{"formula": "N_2O≡Si dangling bond near the Si(001)/Si4O5N2 interface", "case": "4.1 Å into the amorphous Si4O5N2 from interface 1, total charge 0, reaction: Si-Cl + H2O → Si-OH + HCl", "xc": "HSE06 + transition-state theory with a kT/h prefactor", "remark": "one path at one site in one model; an end point may not be fully relaxed; not checked against measurements", "zero-point-corrected log10 of the reverse reaction rate in s⁻¹ at 125 °C": 2.5, "zero-point-corrected log10 of the reverse reaction rate in s⁻¹ at 400 °C": 7.0}
{"formula": "a Si dangling bond (backed by two Si and one O) near the interface of SiO2 on Si(001) (model 3)", "case": "0.7 Å into the Si from interface 2, total charge 0, reaction: Si• + H2O → Si-OH + H", "xc": "r2SCAN+rVV10 + transition-state theory with a kT/h prefactor", "remark": "one path at one site in one model; the released atom ends up bonded, not free; an end point may not be fully relaxed; not checked against measurements", "zero-point-corrected log10 of the reverse reaction rate in s⁻¹ at 125 °C": -1.7, "zero-point-corrected log10 of the reverse reaction rate in s⁻¹ at 400 °C": 4.5}
{"formula": "C dangling bond back-bonded to three Si atoms near the interface of SiO2 on the polar (0001) and (000-1) faces of 4H-SiC", "case": "0.8 Å into the 4H-SiC from interface 2, the C face, (000-1), of 4H-SiC against SiO2, total charge +1, reaction: C-H → bare C + H in a nearby bond", "xc": "HSE06 + transition-state theory with a kT/h prefactor", "remark": "one path at one site in one model; this method missed its lab check", "zero-point-corrected log10 of the reverse reaction rate in s⁻¹ at 125 °C": 4.1, "zero-point-corrected log10 of the reverse reaction rate in s⁻¹ at 400 °C": 7.9}
{"formula": "regular Si-O bond near the a-SiO2/a-InGaZnO4 interface", "case": "0.1 Å into the amorphous InGaZnO4 from interface 2, total charge 0, reaction: Si-O + H2O → Si-OH + H-O", "xc": "r2SCAN+rVV10 + transition-state theory with a kT/h prefactor", "remark": "one path at one site in one model; the products have a lower arrangement; not checked against measurements", "zero-point-corrected log10 of the reverse reaction rate in s⁻¹ at 125 °C": 1.1, "zero-point-corrected log10 of the reverse reaction rate in s⁻¹ at 400 °C": 6.2}